Simulation summary

crystal	functional	remark	n at 1550 nm
amorphous Si26Ge9Te37Se28	r2SCAN with HSE06's shift	a learned potential made the glass	2.707
amorphous SiTeS (atomic ratio Si:Te:S = 8:58:34)	r2SCAN with HSE06's shift	a learned potential made the glass	3.951